| Compound | Space group | Method | Magnetic moment per atom [Bohr magnetons per atom] |
|---|---|---|---|
| monoclinic AgCuInF6 | #15 | DFT (r2SCAN) | 0.00 |
| rhombohedral MnScSe3 | #148 | DFT (r2SCAN) | 0.80 |
| orthorhombic Ti6Mn5Fe | #71 | DFT (r2SCAN) | 0.41 |
| fingerite (Cu11V6O26) | - | DFT (r2SCAN) | 0.00 |
| Yb2O2(SO4) | C2/c | DFT (r2SCAN) | 0.22 |
| orthorhombic V6WCr | #65 | DFT (r2SCAN) | 0.00 |
| hexagonal SrCo2Zn3 | #191 | DFT (r2SCAN) | 0.00 |
| rhombohedral CoHf3S6 | #148 | DFT (r2SCAN) | 0.18 |